Simulation summary

compound	space group	system	functional	remark	result
chlorine-on-oxygen substitutional defect in Ga2O3 (amorphous)	-	O site initially coordinated by four Ga (1.86, 1.94, 2.05, 2.08 Å), Fermi level at the CBM, chemical potentials from ½Cl2 and ½O2	HSE06	a learned potential made the glass; not checked against measurements; one site in one model; includes a lasting rearrangement of the glass; a lower form of another sort isn't counted	E_form, charge state +1 3.21 eV
ordered Hf0.5Zr0.5O2	No. 4	interstitial nitrogen, alloy with ordered site occupancies	r²SCAN with HSE06 band edges	a lower state may be missing; such peaks were too low in GaN	peak emission energy E_em for electron capture at charge 0 (if radiative) 1.56 eV
substitutional N at the O site in a-InGaZnO with In:Ga:Zn = 1:1:4	-	charge 0, with N bonded to Ga at 1.88 Å, Zn at 1.94 Å, In at 2.16 Å	r2SCAN	a learned potential made the glass	net Bader charge of that nitrogen atom -1.16 e
first transition state in the aqueous cleavage of the Si-C bond of Si(OH)3-CH2SiH3 (a cluster model of SiC or SiCO) by acid hydrolysis with H3O⁺	-	1 further explicit water, etchant at 1 mol/L, dissociative path; at this point: H transfer	B3LYP-D4/C-PCM	-	silicon–carbon separation along the bond to the leaving group 1.920 Å; absolute value of the imaginary frequency 1262 cm⁻¹
Mo (110), bare	-	reaction Mo(CO)6 → Mo(CO)6* (between the inhibitors) at a full inhibitor layer of 2,2,6,6-tetramethyl-3,5-heptanedione (enol) (bound by Hthd → C11H19O2* + ½ H2; 1.3 per nm²), at a gas pressure of 10 Pa, in a 1.54 nm² simulation cell	transition-state theory on rev-vdW-DF2//r²SCAN+rVV10	not checked against measurements; from a constrained structure, not a true saddle; the top may be a constrained point on the way into the layer; with estimated vibrations	log10 of the rate constant from the adsorbed state in s⁻¹ at 250 °C 11.4
CaNiGa2	No. 63	r2SCAN cell and atomic positions, with b > c > a	PBEsol + Boltzmann transport with a constant mean free path	not checked against measurements	transverse orbital magnetoresistance ratio averaged over three axes for field times mean free path of 100 T nm 2.0 %; transverse orbital magnetoresistance ratio averaged over three axes for field times mean free path of 1000 T nm 43 %; relative resistivity change from orbital motion in a longitudinal magnetic field, averaged over three axes at Bℓ = 100 T nm 0.52 %; relative resistivity change from orbital motion in a longitudinal magnetic field, averaged over three axes at Bℓ = 1000 T nm 12 %
gas-phase dissociation PMe2(OtBu)⁺ → PMe2⁺ + OtBu	-	-	ωB97M-V//ωB97X-D3(BJ)	not checked against measurements	0 K dissociation energy 3.96 eV
Si	No. 227	ordered alloy with Al substituting for 1 of 16 Si atoms, cell formula Si15Al, SG F-43m, charge 0, tensile axis [111], other σ_ij = 0	r2SCAN	-	volumetric strain at a tensile strain of 1% 0.5 %; volumetric strain at a tensile strain of 2.5% 1.2 %; volumetric strain at a tensile strain of 5% 2.6 %; volumetric strain at a tensile strain of 7.5% 4.2 %; volumetric strain at a tensile strain of 10% 6.0 %; volumetric strain at a tensile strain of 12.5% 8.0 %
monoclinic HfO2	-	niobium dopant on a hafnium site, net magnetization 0 μB (q = +1), 1 μB (q = 0)	HISS	such barriers missed their lab check, and real ones can be far lower	classical electron trapping barrier from configuration-coordinate potential energy curves, defect charge +1 before capture 0.51 eV; nonradiative electron capture barrier in the Marcus approximation, charge state +1 before capture 0.52 eV
NH2 adsorbed on Ir(111) precovered with 7.8 NH per nm²	-	1.03 nm² cell	r²SCAN+rVV10//rev-vdW-DF2	the same calculation in rev-vdW-DF2 missed its lab check on clean surfaces	energy of formation from NH3(g) and H2(g) 0.10 eV; coverage-induced change in adsorption energy from the clean surface (positive if weaker) 0.71 eV
CsCl-type RuAl Σ5(310)[001] STGB decorated with B interstitials	-	solute concentration per unit boundary area: 3.55 nm⁻²	r2SCAN	the solute changed the boundary's structure	shortest B-Ru contact 2.03 Å; shortest B-Al contact 2.31 Å; net Bader charge of the B solute atom -0.23 e; normal expansion relative to the clean grain boundary 0.20 Å
single gas-phase pair of neutral Mg and Si atoms	-	most stable electronic state found within the spin-unrestricted approach	scalar-relativistic CCSD(T)	unlike r2SCAN's	number of spin-up minus spin-down electrons with the atoms 0.15 Å apart 0.00